1. Nb4CoP (P4/mcc), neutral V_Co center, supercell size: 24 atoms, reference: pure elements: r2SCAN (remark: doubtful: it includes the strain energy of another functional's geometry) energy of formation 2.52 eV